At the HSE06 with spin–orbit coupling level, In0.5625Ga0.4375As/In0.5Al0.4375Ga0.0625As0.5P0.5 on InP(001) shows an electron barrier from In0.5625Ga0.4375As into In0.5Al0.4375Ga0.0625As0.5P0.5 of 0.670 eV, a hole barrier from In0.5625Ga0.4375As into In0.5Al0.4375Ga0.0625As0.5P0.5 of 0.380 eV, a calculated band gap of In0.5625Ga0.4375As of 0.601 eV and a calculated band gap of In0.5Al0.4375Ga0.0625As0.5P0.5 of 1.65 eV.
According to HSE06 with spin–orbit coupling, the InSb0.125As0.875–In0.1875Al0.8125As0.6875Sb0.3125 heterointerface on GaSb(001) has an electron barrier from InSb0.125As0.875 into In0.1875Al0.8125As0.6875Sb0.3125 of 1.08 eV, a hole barrier from InSb0.125As0.875 into In0.1875Al0.8125As0.6875Sb0.3125 of 0.0975 eV, a calculated band gap of InSb0.125As0.875 of 0.135 eV and a calculated band gap of In0.1875Al0.8125As0.6875Sb0.3125 of 1.32 eV.
According to HSE06 with spin–orbit coupling, GaSb/In0.0625Al0.9375As on In0.535Al0.465As(110) has an electron barrier from GaSb into In0.0625Al0.9375As of 0.0823 eV, a hole barrier from GaSb into In0.0625Al0.9375As of 1.31 eV, a calculated band gap of GaSb of 0.400 eV and a calculated band gap of In0.0625Al0.9375As of 1.79 eV.
According to a dielectric-dependent hybrid with spin–orbit coupling, the NaSbO3–PbTiO3 heterointerface on LSAT(001) (remark: this method failed a lab check: barrier for electrons) has an electron barrier from NaSbO3 into PbTiO3 of 0.875 eV.